Computed values

Formula, Symmetry, Case, Functional, Volume [Å³/atom]
chalcopyrite CdSnSb2, -, -, PET-MAD-S 1.6+D3(BJ) (machine-learned potential), 34.3
HgGaAlS3Se, P1, -1% biaxial strain in the (010) plane, DFT (PBEsol), 22.7
SrPd2As2, Fmmm, -, DFT (PBEsol), 19.4
NaAgAl2S4, I-4, -2% biaxial strain in the (001) plane, hybrid DFT (HSE06), 21.9
CsKO2Cl, Cm, -, BEEF-vdW, 29.5
Ag2TlGaO4, P-3m1, -, DFT (r2SCAN), 13.9
GeGa2O4, Ama2, -1% biaxial strain in the (010) plane, DFT (r2SCAN), 14.5
Ta10VMo, C2/m, -, r2SCAN+rVV10, 17.3
Na2PbSnCl6, R3, -1% uniaxial strain along [0001], CHGNet 0.3.0 (machine-learned potential), 28.7
HfPt2Ag, P4/mmm, -, PET-OMat-S (machine-learned potential), 17.3
Al5P3As2, Imm2, -, DFT (PBEsol), 21.4
RhGaS, Pmn21, -1% strain applied along the [010] axis, rMS-RPBEl, 16.1